Simulation summary

Calculations on SiH2(NMe2)2 adsorbed on hydroxylated monoclinic HfO2(-111), with 2.3 terminal OH and 2.3 bridging OH per nm² (coverage 0.76 per nm², intact) with r2SCAN+rVV10 (remark: a bond of the surface opens) yield a shortest interfacial N-Hf bond, adsorbate N to substrate Hf of 2.44 Å, a shortest interfacial H-Hf bond, adsorbate H to substrate Hf of 2.02 Å, a shortest interfacial Si-O bond, adsorbate Si to substrate O of 1.72 Å, a largest Δd(Si-H) on adsorption of 0.132 Å, a largest Δd(Si-N) on adsorption of 0.104 Å and a largest Δd(C-N) on adsorption of 0.041 Å.